{"formula": "single H-for-Mo substitution 0.1 Å deep in the Mo/Si-terminated (110) slab of tetragonal MoSi2", "case": "H at the side of the vacancy, vacancy formation included", "xc": "BEEF-vdW on rescaled rev-vdW-DF2 geometries", "remark": "the same calculation in rev-vdW-DF2 missed its lab check on pure metals", "E_f(H_Mo) with μ_H = ½ E(H2, g) and μ_Mo from bulk Mo [eV]": 1.51, "segregation energy relative to the equivalent site 4.6 Å below the surface (negative if this site is favored) [eV]": -3.04}
{"formula": "Sc-for-Si substitution at one site 0.3 Å below the Si-terminated C49-TiSi2(021) surface", "case": "axes a < c < b", "xc": "RPBE on rescaled rev-vdW-DF2 geometries", "remark": "the same calculation in rev-vdW-DF2 missed its lab check on pure metals; the real surface would probably be partly covered by its own adatoms", "ΔE_sub (Sc from Sc(s), Si to Si(s)) [eV]": -0.26, "segregation energy relative to the equivalent site 5.1 Å below the surface (negative if this site is favored) [eV]": -1.65}
{"formula": "Na at an W site in a-Ru46W28N26", "case": "mean across local environments, one per site", "xc": "PBEsol on r2SCAN geometries", "remark": "not checked against measurements; a learned potential made the glass; only 2 sites gave a value", "substitution energy with bulk Na and bulk W as reference states [eV]": 2.01}
{"formula": "Nb at an Zr site in a-Ru50Zr50", "case": "mean across local environments, one per site", "xc": "r²SCAN", "remark": "not checked against measurements; a learned potential made the glass; only 1 site gave a value", "substitution energy with bulk Nb and bulk Zr as reference states [eV]": 0.67}
{"formula": "Ag in place of one Ru atom 4.2 Å below the Al/Ru-terminated RuAl(110) surface", "xc": "BEEF-vdW on rescaled rev-vdW-DF2 geometries", "remark": "the same calculation in rev-vdW-DF2 missed its lab check on pure metals", "ΔE_sub (Ag from Ag(s), Ru to Ru(s)) [eV]": 0.85}
{"formula": "single Ir_Si substitution in the top atomic plane of the Si-terminated (011) surface of MnP-type RhSi", "case": "indices refer to a cell with b < a < c", "xc": "rev-vdW-DF2", "remark": "this method missed its lab check on pure metals", "ΔE_sub (Ir from Ir(s), Si to Si(s)) [eV]": 3.01, "segregation energy relative to the equivalent site 4.2 Å below the surface (negative if this site is favored) [eV]": -0.72}
{"formula": "single Sb_Ti substitution 4.2 Å below the (100) surface of TiN", "xc": "BEEF-vdW on rescaled rev-vdW-DF2 geometries", "remark": "the same calculation in rev-vdW-DF2 missed its lab check on pure metals", "energy change on replacing one titanium atom with antimony drawn from gaseous SbH3 less 3/2 H2, the removed atom going to solid titanium [eV]": 6.53}
{"formula": "Mn in place of one Ru atom 4.4 Å below the Ru(10-11) surface", "xc": "RPBE on rescaled rev-vdW-DF2 geometries", "remark": "the same calculation in rev-vdW-DF2 missed its lab check on pure metals", "substitutional formation energy referenced to a free Mn atom and solid Ru [eV]": -3.21}
{"formula": "substitutional Pd at a lattice site 4.0 Å below the stepped Mo(321) surface", "xc": "RPBE on rescaled rev-vdW-DF2 geometries", "remark": "the same calculation in rev-vdW-DF2 missed its lab check on pure metals", "ΔE_sub (Pd from Pd(s), Mo to Mo(s)) [eV]": 0.84}
{"formula": "S in place of one Co atom 0.2 Å below the Al/Co-terminated CoAl(110) surface", "case": "S relaxes off the site", "xc": "rev-vdW-DF2", "remark": "this method missed its lab check on pure metals", "substitution energy E_sub with μ_S = E(H2S) − E(H2) in the gas phase and μ_Co from FM bulk Co [eV]": -1.39, "segregation energy relative to the equivalent site 4.1 Å below the surface (negative if this site is favored) [eV]": -4.01}
{"formula": "one Nb dopant atom occupying a lattice site in the surface plane of FM Ni(100)", "xc": "r2SCAN+rVV10 on rescaled rev-vdW-DF2 geometries", "remark": "the same calculation in rev-vdW-DF2 missed its lab check on pure metals", "Nb-for-Ni substitutional energy E_subst (reference states: pure solid Nb, pure ferromagnetic solid Ni) [eV]": -0.45, "segregation energy relative to the equivalent site 5.2 Å below the surface (negative if this site is favored) [eV]": -0.08}
{"formula": "Pt_Ti in TiSi(210) (Si/Ti-terminated, site depth 0.8 Å)", "case": "a > c > b", "xc": "rev-vdW-DF2", "remark": "this method missed its lab check on pure metals", "ΔE_sub (Pt from Pt(s), Ti to Ti(s)) [eV]": 0.65, "segregation energy relative to the equivalent site 5.1 Å below the surface (negative if this site is favored) [eV]": -1.09}
{"formula": "Nb on W's site in amorphous Ta40W35Si25", "case": "mean over sites", "xc": "PBEsol on r2SCAN geometries", "remark": "not checked against measurements; a learned potential made the glass; only 2 sites gave a value", "substitution energy with bulk Nb and bulk W as reference states [eV]": -0.32}
{"formula": "one platinum atom incorporated on the nickel sublattice of NiSi at 1.6 Å below the Ni/Si-terminated (010) face", "case": "indices refer to a cell with b < a < c", "xc": "BEEF-vdW on rescaled rev-vdW-DF2 geometries", "remark": "the same calculation in rev-vdW-DF2 missed its lab check on pure metals", "Pt-for-Ni substitutional energy E_subst (reference states: pure solid Pt, pure ferromagnetic solid Ni) [eV]": -0.17, "segregation energy relative to the equivalent site 5.0 Å below the surface (negative if this site is favored) [eV]": -0.04}
{"formula": "Zr_Pt in Pt(111) (site depth 4.6 Å)", "xc": "RPBE on rescaled rev-vdW-DF2 geometries", "remark": "the same calculation in rev-vdW-DF2 missed its lab check on pure metals", "ΔE_sub (Zr from Zr(s), Pt to Pt(s)) [eV]": -4.28}
{"formula": "In in place of one Sc atom 4.8 Å below the Sc-terminated ScSi(010) surface", "case": "axes c < a < b", "xc": "RPBE on rescaled rev-vdW-DF2 geometries", "remark": "the same calculation in rev-vdW-DF2 missed its lab check on pure metals", "energy change on replacing one scandium atom with indium drawn from gaseous InH3 less 3/2 H2, the removed atom going to solid scandium [eV]": 1.06}